Calculated properties

## A15 Cr3Ge, Pb substituting for Cr, substitution level 1/24
N12 results
density of states within about 0.4 eV of the Fermi level: 0.900 states/eV per atom